Simulation summary

* Sc6CSe3S2 [C2/m]: r2SCAN R at λ = 450 nm 23 %, R at λ = 550 nm 19 %, R at λ = 633 nm 27 %, R at λ = 650 nm 30 %
* Y2Cu5Ga5 [Pmmm]: r2SCAN R at λ = 450 nm 52 %, R at λ = 550 nm 53 %, R at λ = 633 nm 59 %, R at λ = 650 nm 59 %
* La2Co [R-3m]: r2SCAN R at λ = 450 nm 56 %, R at λ = 550 nm 57 %, R at λ = 633 nm 55 %, R at λ = 650 nm 55 %
* TiTa2S6 [C2/m]: r2SCAN+rVV10 R at λ = 450 nm 23 %, R at λ = 550 nm 41 %, R at λ = 633 nm 42 %, R at λ = 650 nm 41 %
* Y3Pd4Ge4 [Immm]: r2SCAN R at λ = 450 nm 46 %, R at λ = 550 nm 46 %, R at λ = 633 nm 46 %, R at λ = 650 nm 46 %
* Sc4RuPd2Sn [R-3m]: r2SCAN R at λ = 450 nm 46 %, R at λ = 550 nm 41 %, R at λ = 633 nm 39 %, R at λ = 650 nm 40 %
* Mn4Co2GeSi [P-4m2]: r2SCAN R at λ = 450 nm 52 %, R at λ = 550 nm 55 %, R at λ = 633 nm 56 %, R at λ = 650 nm 57 %
* Ni2S [C2/c]: r2SCAN R at λ = 450 nm 50 %, R at λ = 550 nm 55 %, R at λ = 633 nm 53 %, R at λ = 650 nm 52 %
* Sc3AgAl3Si2 [P-62m]: r2SCAN R at λ = 450 nm 54 %, R at λ = 550 nm 53 %, R at λ = 633 nm 54 %, R at λ = 650 nm 55 %
* La3Zn3Al2 [Cmcm]: r2SCAN R at λ = 450 nm 60 %, R at λ = 550 nm 60 %, R at λ = 633 nm 60 %, R at λ = 650 nm 59 %
* Sc3C2Sb [P63/mmc]: r2SCAN R at λ = 450 nm 43 %, R at λ = 550 nm 47 %, R at λ = 633 nm 44 %, R at λ = 650 nm 43 %
* MgNiPt2 [I4/mmm]: r2SCAN R at λ = 450 nm 59 %, R at λ = 550 nm 58 %, R at λ = 633 nm 61 %, R at λ = 650 nm 61 %